Calculated properties

compound; symmetry; system; theory; result
Ru7Ge2Si5; P4/mmm; Ga substituting for Si (site 2 of 3), 20% Ga; HSE; density of states within about 0.4 eV of the Fermi level 0.163 states/eV per atom
ThSi2-type YSi₂; No. 141; Nb_Si center, substitution level 1/20; SCAN+rVV10; density of states within about 0.4 eV of the Fermi level 0.449 states/eV per atom
Ge2 Pd7 Sn1; No. 69; -; DFT-LDA; density of states within about 0.4 eV of the Fermi level 0.339 states/eV per atom
Ge3 Hf5; No. 193; Ti_Hf center (8-fold site), 10% Ti doping; HSE; density of states within about 0.4 eV of the Fermi level 0.374 states/eV per atom
Al1 Ca2 Ga1 Ir2; No. 15; -; GGA-PBEsol; density of states within about 0.4 eV of the Fermi level 0.410 states/eV per atom
L21 Co₂FeAl; -; Cd_Co center, substitution level 1/16; HSE; "density of states within about 0.4 eV of the Fermi level 0.183 states/eV per atom; spin polarisation near the Fermi level 46.52 %; net spin moment of the cell 43 μB; largest spin moment on one atom 3.227 μB"
Au1 Mg2 Pd9; No. 123; -; GGA-PBEsol; density of states within about 0.4 eV of the Fermi level 0.861 states/eV per atom
Pt2 Rh1 Zn4; No. 139; V_Rh× center, periodic cell with 28 atoms; GGA-PBEsol; density of states within about 0.4 eV of the Fermi level 0.345 states/eV per atom
Pu1 Si1; No. 62; Ge_Si center, 12.5% Ge doping; GGA-PBEsol; "density of states within about 0.4 eV of the Fermi level 2.738 states/eV per atom; spin polarisation near the Fermi level 82.25 %; net spin moment of the cell 46.18 μB; largest spin moment on one atom 4.962 μB"
V5Ru6Zn; Cmmm; -; DFT-LDA; density of states within about 0.4 eV of the Fermi level 1.103 states/eV per atom
Ge4 Sn1; No. 12; V_Ge× center (site 3 of 4), periodic cell with 30 atoms; r2SCAN+rVV10; density of states within about 0.4 eV of the Fermi level 0.221 states/eV per atom
Hf2 Mo3 Si1; No. 194; Zr_Hf center, 8.33% Zr doping; GGA-PBEsol; density of states within about 0.4 eV of the Fermi level 0.694 states/eV per atom